Computed values

Calculations on BrCl₃GaNa [#8] (-3.6% uniaxial strain along [010]) with GW (G₀W₀@HSE06) yield a computed direct band gap of 7.192 eV.
Calculations on intermetallic Cr₃Fe [#63] with DFT-PBEsol yield a near-EF spin polarization of 50.90 % and a maximum spin magnetic moment on a single atom of 1.039 μ_B.
Calculations on intermetallic CoAgCu₃ [#160] (-1% biaxial strain in the (0001) plane) with DFT-r2SCAN yield a lattice parameter a of 2.590 Å, a c-axis lattice parameter of 32.41 Å, a ρ of 9.462 g/cm³, an average nearest-neighbor distance ⟨dNN⟩ of 2.540 Å, a distance from cobalt to the closest atom in its first coordination shell of 2.531 Å and a longest Co–neighbour distance in the first coordination sphere of 2.590 Å.
With DFT-PBEsol, we obtain for intermetallic NbIr₂Ru [#63] a ρ of 16.57 g/cm³, an average nearest-neighbor distance ⟨dNN⟩ of 2.706 Å, a lattice parameter a of 5.486 Å, a cell parameter along the b axis of 9.567 Å, a c-axis lattice parameter of 4.419 Å and a ⟨dNN⟩ (Ru site, 12-fold coordination) of 2.732 Å.
With r2SCAN+D3(BJ)-ATM, we obtain for intermetallic Mg₂CdY₃Cu₃ [#38] (-2.25% biaxial strain in the (001) plane, other dimensions held) a density of states N(E) averaged over approximately EF ± 0.2 eV of 0.726 states/eV per atom, a strain energy of 11.16 meV atom⁻¹ and an average of the two in-plane principal stresses (tension taken as positive) of -4.003 GPa.
With DFT (LDA), we obtain for RuO4 [C2/c] (at 1 GPa) (remark: doubtful) a hole eff. mass (directional harmonic avg.) of 4.105 m_e.
With HSE06+D3, we obtain for SiH₄ (monosilane) [#217] (remark: doubtful: two programs disagree under rVV10) a V/N of 14.1 Å3/atom.
Calculations on Co2Pt2NiAl [C2/m] (+1.5% uniaxial strain along [001]) with PET-OMat-S (machine-learned potential) yield a V/N of 13.0 Å3/atom.
With DFT-HSE06, we obtain for Tl2GeSe3 [P-1] (+1.5% biaxial strain in the (001) plane, other dimensions held) a computed band gap Eg of 1.87 eV. In experiments on unstrained Tl2GeSe3 (triclinic, P-1), the band gap is 1.7 eV.
With WC, we obtain for GaN [P63/mmc] a computed band gap Eg of 1.35 eV. When GaN (P63mc) is measured, the band gap is 3.39 eV (300 K).
With DFT-HSE06, we obtain for intermetallic TaW₅ [#12] a density of states N(E) averaged over approximately EF ± 0.2 eV of 0.265 states/eV per atom, a Voigt–Reuss–Hill shear modulus of 147.5 GPa, a Young's modulus (Voigt–Reuss–Hill average) of 381.8 GPa, a Poisson's ratio from the Hill-averaged bulk and shear moduli of 0.294, an isotropic aggregate VP of 5.172 km/s and a polycrystalline transverse sound velocity of 2.795 km/s.
With DFT (LDA), we obtain for In₇GaSb₈ (indium gallium antimonide) [#115] (+1.6% uniaxial strain along [110]) a V/N of 33.2 Å3/atom.
Calculations on intermetallic Sc₃CoCu₂ [#123] with MGGAC (remark: doubtful) yield a near-EF spin polarization of 12.83 %.
Calculations on CsBe4As3 [P4/mmm] with DFT-PBEsol yield a C13 of 24.05 GPa, a C33 of 76.79 GPa, a C44 of 34.90 GPa, a Poisson's ratio from the Hill-averaged bulk and shear moduli of 0.203, an isotropic aggregate VP of 4.694 km/s and a polycrystalline transverse sound velocity of 2.865 km/s.
Calculations on intermetallic Cr₃Cu [#65] with AM05 yield a density of states N(E) averaged over approximately EF ± 0.2 eV of 0.825 states/eV per atom and an average Fermi velocity of 3.727 10⁵ m/s.
With MACE-MPA-0 (machine-learned potential), we obtain for Pb₃CdSe₄ (lead cadmium selenide) [#123] (+2% biaxial strain in the (100) plane, other dimensions held) a strain energy of 7.171 meV atom⁻¹ and an average of the two in-plane principal stresses (tension taken as positive) of 1.917 GPa.
With PET-OMat-S+D3(BJ) (machine-learned potential), we obtain for BiPTeZn [#166] (-1% biaxial strain in the (0001) plane) a strain energy of 1.648 meV atom⁻¹ and an average of the two in-plane principal stresses (tension taken as positive) of -1.062 GPa.
Calculations on InSc₂Al₄N₇ (indium scandium aluminum nitride) [#160] (on the lattice of InGa2Al4N7) with r2SCAN-L yield a computed direct band gap of 1.988 eV.
With SevenNet-0 (machine-learned potential), we obtain for TiNi2Pd [P4/mmm] (remark: doubtful: it relaxed to a cell whose proportions differ from the given one's by over 8%) a bulk modulus B of 178 GPa.
Calculations on intermetallic Ni₅FeCo₄ [#123] with DFT-r2SCAN (remark: without LO-TO splitting) yield a highest phonon wavenumber at q = 0 (without LO–TO splitting) of 265 cm⁻¹.
With LAK, we obtain for RhPdAs [P4/nmm] (+1.6% uniaxial strain along [100]) a density of states N(E) averaged over approximately EF ± 0.2 eV of 0.149 states/eV per atom.
With SevenNet-l3i5 (machine-learned potential), we obtain for intermetallic SrMnIn₃ [#221] a formation energy from the elements of -0.09 eV/atom.
Calculations on intermetallic Ir₂Rh₄Al₃Ga₃ [#47] (+0.8% uniaxial strain along [100]) with DFT-r2SCAN yield a longest Al–neighbour distance in the first coordination sphere of 2.602 Å and a mean lateral strain ε_lat of -0.293 %.
Calculations on ZnAl₂SnO₆ (zinc aluminum tin oxide) [#146] with DFT-r2SCAN yield a hole eff. mass (directional harmonic avg.) of 2.009 m_e and a median of the optical transition energies of 11.40 eV.